Calculated properties

Calculations on Bi3InO5Te (Pc) with r2SCAN+rVV10 yield a volume of 18 Å³/atom.

With r2SCAN+rVV10, we obtain for CsSb4O6Cl (P6/mmm) a volume of 23 Å³/atom.

Calculations on Rb2BaMgBr6 (Fm-3m) with r2SCAN+rVV10 yield a magnetic moment of 0.0 μB/atom.

Calculations on SnAu2Cs2S4 (Fddd, #70) with PBE yield a formation energy of -0.7 eV/atom.

With PBEsol, Reuss's bound at 300 K, we obtain for BeCo2Si (Fm-3m, #225) a Reuss bulk modulus at 300 K by PBEsol of 234.7 GPa.

Calculations on HgRbBr3 (P4/mmm, #123) with HSE06 yield a computed band gap of 1.8 eV.

Calculations on barium zirconium trisulfide (Cmc21, #36) with r2SCAN+rVV10 yield a formation energy of -2.1 eV/atom.

With r2SCAN, we obtain for CuAcOS (P4/nmm) a magnetic moment of 0.0 μB/atom.

Calculations on brownmillerite (C4AF) with r2SCAN yield a volume of 12 Å³/atom.

With r2SCAN, we obtain for Fe2NaPN4 (Pmn21, #31) a largest atomic moment of 3.42 μB, a magnetisation of 0.00 T and a lead of parallel spins over the best other order of -431 meV per magnetic atom.

With G₀W₀@r2SCAN, we obtain for BeHF (P21/c, #14) (start: r²SCAN) a least direct gap by G0W0 from r2SCAN of 10.13 eV and an excess of the least direct gap over the band gap by G0W0 from r2SCAN of 0.56 eV.

Calculations on AlSr3O4F (I4/mcm, #140) with r2SCAN yield a density of 4.86 g/cm³, an energy above competing phases of -22 meV/atom and a cohesive energy of 5.71 eV/atom.